formula	space group	theory	result
Pd3Au3Ga2	P-62m	DFT (r2SCAN)	ρλ along the worst axis 11.1 ×10⁻¹⁶ Ω m²
P1 S2 Ti2	R$\bar{3}$m, rhombohedral	r²SCAN+rVV10	elastic tensor component C$_{11}$ 174 GPa; elastic tensor component C$_{12}$ 43.9 GPa; elastic tensor component C$_{13}$ 18.2 GPa; elastic tensor component C$_{33}$ 63.0 GPa; elastic tensor component C$_{44}$ 17.6 GPa; elastic tensor component C$_{14}$ -5.6 GPa
Cl3 In1 K2	Pmmn, orthorhombic	r²SCAN+rVV10 shifted to the HSE06 gap	refractive index along the a axis at 589 nm 1.86; refractive index along the b axis at 589 nm 1.85; refractive index n$_{c}$ at 589 nm 1.92
Ge1 In3 Pt1 Rh1 Y3	P$\bar{6}$, hexagonal	DFT (r2SCAN)	elastic tensor component C$_{11}$ 161 GPa; elastic tensor component C$_{12}$ 62.1 GPa; elastic tensor component C$_{13}$ 79.0 GPa; elastic tensor component C$_{33}$ 132 GPa; elastic tensor component C$_{44}$ 65.2 GPa
Rb2CuAuBr2Cl4	I4/mmm	r²SCAN+rVV10	calculated smallest direct band-gap energy E$_{g}$,dir 0.24 eV; calculated band gap with SOC 0.18 eV
Ce2PuN3	Immm	DFT (r2SCAN)	calculated band gap with SOC 0.00 eV
Co1 Cr2 Ge1 O6	R3, rhombohedral	r²SCAN+U	average Bader volume of Co 9.1 Å³; average Bader volume of Cr 7.7 Å³; average Bader volume of Ge 6.3 Å³; average Bader volume of O 11.2 Å³
C$_{18}$H$_{14}$CuN$_{8}$	P$\bar{1}$, triclinic	r²SCAN+rVV10 shifted to the HSE06 gap	long-wavelength limit of the optical refractive index n$_{∞}$ 1.73; high-frequency dielectric constant 2.98; n(589 nm) 1.76; zero-frequency electronic birefringence Δn(0) 0.225; double refraction for 589 nm light 0.249; Abbe's number 32